Computed values

| formula | symmetry | case | theory | remark | Fermi contact term for ³⁵Cl [MHz] | b(³⁵Cl) (with A∥ = a + 2b) [MHz] |
|---|---|---|---|---|---|---|
| 4H-SiC | P63mc, no. 186 | C-site Cl complexed with a C-on-Si antisite, 4H polytype, charge 0, spin 1/2, on the hexagonal site of C and the quasi-cubic site of Si, about Cs symmetry, nucleus: Cl with 3 Si at 2.18 to 2.51 Å, part of the defect, 2.51 Å from the atom with the most spin | r2SCAN on HSE06 geometries | the isotropic part lacks core polarization; in a test radical the isotropic part was over 25% off the all-electron value | 32.4 | 2.54 |